Computed values

Calculations on TaFeRu2 (Fm-3m, #225) with PBEsol yield a resistivity ρ at 300 K of 16 μΩ·cm.

Calculations on electrons in Al2GeSe (I-42d) with r²SCAN + SOC yield a thermopower at 300 K for a doping level of 1e+18 cm⁻³ of -441 μV/K, a thermopower at 300 K for a doping level of 1e+19 cm⁻³ of -250 μV/K, a thermopower at 300 K for a doping level of 1e+20 cm⁻³ of -102 μV/K and a thermopower at 300 K for a doping level of 1e+21 cm⁻³ of -28 μV/K.

With r²SCAN+rVV10, we obtain for MgHgSn2As4 (I-4) (at 600 K) a lattice thermal conductivity κ_L in the a direction of 1.1 W m⁻¹ K⁻¹, a lattice thermal conductivity along the b axis of 1.1 W m⁻¹ K⁻¹ and a κ_lat (c axis) of 0.95 W m⁻¹ K⁻¹.

Calculations on Pr2O2Te (I4/mmm) with r²SCAN yield a root-mean-square displacement of praseodymium along the c axis at 298 K of 0.079 angstrom, a √⟨u_⊥c²⟩ of Pr at 298 K of 0.074 angstrom, a root-mean-square displacement of oxygen along the c axis at 298 K of 0.094 angstrom, a √⟨u_⊥c²⟩ of O at 298 K of 0.077 angstrom, a root-mean-square displacement of tellurium along the c axis at 298 K of 0.097 angstrom and a √⟨u_⊥c²⟩ of Te at 298 K of 0.108 angstrom.